DFT results

Calculations on Bi_Sb in ordered In0.5Ga0.5As0.5Sb0.5 (P2221) (substituted fraction x = 1/8) with SOGGA11 (remark: doubtful: it includes the strain energy of another functional's geometry) yield a substitution energy E_sub of 0.31 eV. Calculations on Al_Si in CaFe2Si2 (I4/mmm) (substituted fraction x = 1/10) with PBEsol yield a substitution energy E_sub of 1.49 eV. With HSE06, we obtain for In_Sn (site 2 of 3) in Sn5Te7 (P-3m1) (substituted fraction x = 1/15) (remark: doubtful: it includes the strain energy of another functional's geometry) a substitution energy E_sub of -0.39 eV. Calculations on Ba_K (site 2 of 2) in K2PbHgCl6 (R3) (substituted fraction x = 1/6) with r2SCAN yield a substitution energy E_sub of -2.03 eV. Calculations on Hg_Ga (site 2 of 2) in ordered In0.6Ga0.4P0.8As0.2 (Cm) (substituted fraction x = 1/6) with PET-OMAD-S+D3(BJ) (machine-learned potential) yield a substitution energy E_sub of 1.39 eV. Calculations on In_Al in gamma-TiAl (substituted fraction x = 1/16) with PBEsol yield a substitution energy E_sub of 0.44 eV. With HSE06, we obtain for Hf substituting for Y in YZnNiGe2 (I-4m2) (1 in 5) a substitution energy E_sub of 1.73 eV. With PBEsol, we obtain for Hf substituting for Bi in Ca2BiSbO6 (R3) (1 in 4) a substitution energy E_sub of -5.00 eV. Calculations on Ir_Ti in half-Heusler TiPtGe (substituted fraction x = 1/8) with PBEsol yield a substitution energy E_sub of 4.67 eV. Calculations on Au_Zn in CaPtZnAl2 (I4mm) (substituted fraction x = 1/9) with PBEsol yield a substitution energy E_sub of -0.90 eV. With r2SCAN, we obtain for Au_Cu in Y2PdCuAl4 (Amm2) (substituted fraction x = 1/4) a substitution energy E_sub of -0.96 eV. With PBEsol, we obtain for Au_Pd (site 1 of 2) in alpha-NbPd3 (substituted fraction x = 1/27) a substitution energy E_sub of 0.33 eV.